Computed values

V_S–V_S vacancy pair (adjacent sites, same plane) in free-standing puckered ML GeS by rev-vdW-DF2 (remark: the same atoms are lower as another defect; not checked against measurements) -> binding energy (positive if they attract) (between neutral defects) 0.28 eV
RhSi in P213, Rh-Si divacancy by RPBE (remark: not checked against measurements) -> binding energy (positive if they attract) (Si vacancy and Rh vacancy) 0.16 eV
AlIr in Pm-3m, Al_Ir-V_Ir pair by DFT (r2SCAN) (remark: not checked against measurements; pairs of vacancies form at almost no cost in this crystal) -> binding energy (positive if they attract) (Ir vacancy and Al on Ir's site) 0.16 eV
V_Se + V_Se (adjacent, same plane) in freestanding 1L MoSe2 (2H phase) by rev-vdW-DF2 (remark: not checked against measurements) -> binding energy (positive if they attract) (between neutral defects) 0.09 eV
oxygen–nitrogen-vacancy complex, with oxygen on the boron sublattice, in a free-standing hexagonal BN monolayer by rev-vdW-DF2 (remark: the same atoms are lower as another defect; not checked against measurements) -> binding energy (positive if they attract) (between neutral defects) 6.14 eV
Mo_W + H adatom pair in a suspended 2H-WS2 monolayer by rev-vdW-DF2 (remark: not checked against measurements) -> binding energy (positive if they attract) (between neutral defects) 0.17 eV
Ti on W's site beside O on Se's site in free-standing monolayer 2H-WSe2 by hybrid DFT (HSE06) (remark: not checked against measurements) -> binding energy (positive if they attract) (between neutral defects) 0.35 eV
Al8Mo3 in C2/m, Mo_Al-V_Al pair, lattice parameter β = 101 deg by RPBE (remark: not checked against measurements) -> binding energy (positive if they attract) (Al vacancy and Mo on Al's site) 1.16 eV
In on Sn's site beside a vacancy of S in free-standing monolayer 1T-SnS2 by hybrid DFT (HSE06) (remark: not checked against measurements) -> binding energy (positive if they attract) (between neutral defects) 1.70 eV
Al3Y in P6_3/mmc, Y_Al-V_Al pair by DFT (r2SCAN) (remark: not checked against measurements) -> binding energy (positive if they attract) (Al vacancy and Y on Al's site) 0.98 eV
Al3Ni5 in Cmmm, Ni_Al-V_Al pair, cell chosen so that a < b by DFT (PBEsol) (remark: not checked against measurements; a lower form of the defect may exist) -> binding energy (positive if they attract) (Al vacancy and Ni on Al's site) -0.06 eV
LaSi2 (lanthanum disilicide) in I4_1/amd, La_Si-V_Si pair by DFT (r2SCAN) (remark: not checked against measurements; uses lower magnetic states in which it wasn't relaxed) -> binding energy (positive if they attract) (Si vacancy and La on Si's site) 2.13 eV
vanadium on Hf's site beside a vacancy of S in free-standing monolayer 1T-HfS2 by hybrid DFT (HSE06) (remark: not checked against measurements) -> binding energy (positive if they attract) (between neutral defects) 2.61 eV
AuAl2 (gold dialuminide) in Fm-3m, Al_Au-V_Au pair by DFT (PBEsol) (remark: not checked against measurements) -> binding energy (positive if they attract) (Au vacancy and Al on Au's site) 0.06 eV
Al3Lu in Pm-3m, V_Al-V_Lu divacancy by DFT (r2SCAN) (remark: not checked against measurements) -> binding energy (positive if they attract) (Al vacancy and Lu vacancy) -0.01 eV
CaSi2 (calcium disilicide) in R-3m, Ca_Si-V_Si pair by DFT (r2SCAN) (remark: not checked against measurements) -> binding energy (positive if they attract) (Si vacancy and Ca on Si's site) 2.24 eV
Ta2Si in I4/mcm, Ta-Si divacancy by RPBE (remark: not checked against measurements) -> binding energy (positive if they attract) (Si vacancy and Ta vacancy) 0.12 eV
Al3Zr in I4/mmm, Zr on Al's site paired with one Al vacancy, D023 structure by DFT (PBEsol) (remark: not checked against measurements) -> binding energy (positive if they attract) (Al vacancy and Zr on Al's site) 0.11 eV
Al3V in I4/mmm, V on Al's site paired with one Al vacancy, D022 structure by RPBE (remark: not checked against measurements; uses lower magnetic states in which it wasn't relaxed) -> binding energy (positive if they attract) (Al vacancy and V on Al's site) 0.26 eV
Ti on Mo's site beside O on S's site in free-standing monolayer 2H-MoS2 by rev-vdW-DF2 (remark: not checked against measurements) -> binding energy (positive if they attract) (between neutral defects) 0.48 eV
AlZr3 in Pm-3m, Al_Zr-V_Zr pair by DFT (PBEsol) (remark: not checked against measurements) -> binding energy (positive if they attract) (Zr vacancy and Al on Zr's site) 0.11 eV
TiSi (titanium monosilicide) in Pnma, V_Ti-V_Si divacancy by DFT (PBEsol) (remark: not checked against measurements) -> binding energy (positive if they attract) (Si vacancy and Ti vacancy) 0.78 eV
Pd on Pt's site beside a vacancy of Se in free-standing monolayer 1T-PtSe2 by r²SCAN+rVV10 (remark: not checked against measurements) -> binding energy (positive if they attract) (between neutral defects) 0.27 eV
vacancy of Sb beside a vacancy of Sb in free-standing monolayer antimonene (buckled honeycomb) by rev-vdW-DF2 (remark: depends on the cell's size; not checked against measurements) -> binding energy (positive if they attract) (between neutral defects) 1.38 eV